LDA run on trigonal NiCuAl₃ in P3m1 finished: calculated band gap = 0.00 eV
RPBE run on MoO3 in Pna21, +2.25% shear strain between [001] and [010] finished: calculated band gap = 1.38 eV [lab value: unstrained MoO3 (α): band gap = 3.0 eV (approximate, reported values vary from 2.7 to 3.2 eV)]
HSE06+SOC run on GeSSe, nanosheet finished: calculated band gap = 0.58 eV
HSE06@PBE run on orthorhombic LaAlO₃ in Imma, +1.2% biaxial strain in the (001) plane finished: calculated band gap = 5.49 eV [lab value: unstrained LaAlO3 (perovskite, R-3c): band gap = 5.6 eV]